DFT results

With r2SCAN molecular dynamics, we obtain for the Hf PKA in HfO2 (hafnium oxide) (monoclinic baddeleyite structure, axes a < b < c, β = 99°, bonded to 7 O, 192-atom cell at 0 K, kicked along [0.39 -0.19 -1], 57° from pointing at a bonded neighbour, on a line that passes 1.2 Å from the O atom 3.5 Å ahead, one trajectory after a recoil of 42.8 eV) a number of surviving Hf vacancies of 0.00, a number of surviving O vacancies of 0.00, a final N_int + N_off-site + N_antisite of 1, a number of same-species replacements of 0.00 and a final PKA displacement of 0.0 Å.